Calculated properties

Compound, Functional, Remark, Result
SnS₂(0001) (P3̄m1) on Bi₂Se₃(0001) (R3̄m), r²SCAN+rVV10 with HSE06 band edges, -, valence band offset Ev(SnS₂) − Ev(Bi₂Se₃) -1.37 eV; conduction band offset Ec(SnS₂) − Ec(Bi₂Se₃) 0.692 eV
Co(0001) (P6₃/mmc) on Sc₃InN(111) (Pm3̄m), r²SCAN+rVV10, -, work of interfacial separation 3.94 J m-2; shortest film–substrate distance 2.47 Å; contact potential difference 1.24 eV
2D heterostructure PtTeSe/HfSe₂, r²SCAN+rVV10, -, binding energy between the layers 14.3 meV Å⁻²; interlayer distance 3.40 Å; interface dipole energy 0.0254 eV
MoO₃(100) (Pnma) on CaP(101̄0) (P6̄2m), r²SCAN+rVV10, -, work of interfacial separation 1.93 J m-2; shortest film–substrate distance 1.65 Å; interface dipole potential 3.44 eV
ML PtSe₂ in contact with Ti(112̄0), r²SCAN+rVV10, the sheet didn't stay whole, rigid work of separation 6.99 J m-2; interlayer distance 0.982 Å; work function Φ of the contact 3.28 eV; ΔE_vac on adding the sheet 1.95 eV
2D heterostructure WTe₂/MoSe₂, r²SCAN+rVV10 with HSE06 band edges, -, conduction band offset Ec(WTe₂) − Ec(MoSe₂) 0.171 eV
InS(010) (Pnnm) on In₆S₇(001) (P2₁/m), r²SCAN+rVV10 with HSE06 band edges, -, valence band offset Ev(InS) − Ev(In₆S₇) -0.357 eV; conduction band offset Ec(InS) − Ec(In₆S₇) 0.825 eV
2D heterostructure Bi₂Te₃/SnSe₂, r²SCAN+rVV10, -, binding energy between the layers 13.4 meV Å⁻²; interlayer distance 3.53 Å; interface dipole energy -0.103 eV
Mg(0001) (P6₃/mmc) on Tc(0001) (P6₃/mmc), r²SCAN+rVV10, -, work of interfacial separation 2.70 J m-2; shortest film–substrate distance 2.69 Å; contact potential difference -0.880 eV
Na(111) (Im3̄m) on MoB₂(101̄4) (R3̄m), r²SCAN+rVV10, -, work of interfacial separation 1.43 J m-2; shortest film–substrate distance 2.61 Å; contact potential difference -2.11 eV
YNiSb(110) (F4̄3m) on KBr(100) (Fm3̄m), r²SCAN+rVV10 with HSE06 band edges, -, valence band offset Ev(YNiSb) − Ev(KBr) 4.57 eV; conduction band offset Ec(YNiSb) − Ec(KBr) -0.542 eV
"YMg(110) (Pm3̄m) on Cu(111) (Fm3̄m), lattice match 3", r²SCAN+rVV10, -, work of interfacial separation 2.85 J m-2; shortest film–substrate distance 2.61 Å; contact potential difference -1.23 eV
"interface of SrZr₀.₇₅Sn₀.₂₅O₃ with KNbO₃, strained to SrZr₀.₇₅Sn₀.₂₅O₃ (001)", a dielectric-dependent hybrid + SOC, -, valence band offset Ev(SrZr₀.₇₅Sn₀.₂₅O₃) − Ev(KNbO₃) -0.788 eV; calculated band gap Eg of SrZr₀.₇₅Sn₀.₂₅O₃ 6.24 eV; calculated band gap Eg of KNbO₃ 2.70 eV
"interface of AlAs with ZnS₀.₀₆₂₅Se₀.₉₃₇₅, strained to GaAs (110)", HSE06 + SOC, this method failed a lab check: barrier for electrons, conduction band offset Ec(ZnS₀.₀₆₂₅Se₀.₉₃₇₅) − Ec(AlAs) -0.181 eV
P63/mmc Ti2AlC(0001) on C2/m As2Te3(100), r²SCAN+rVV10 with HSE06 band edges, this method failed a lab check: a barrier's change between two metals on one substrate, Schottky barrier height for electrons 0.564 eV; Schottky barrier height for holes 0.101 eV
P-4m2 AlInP2(112) [zincblende (110)] on Pnma NaMgF3(010), r²SCAN+rVV10 with HSE06 band edges, -, valence band offset Ev(AlInP₂) − Ev(NaMgF₃) 5.45 eV; conduction band offset Ec(AlInP₂) − Ec(NaMgF₃) -1.98 eV